Simulation summary

| formula | case | method | remark | θ_max(C–Co–I) [degrees] |
|---|---|---|---|---|
| gaseous CoI(CO)3⁺ | doublet, cation of: tricarbonyliodocobalt | ωB97X-D3(BJ) | a ground state's spin is unsure | 180 |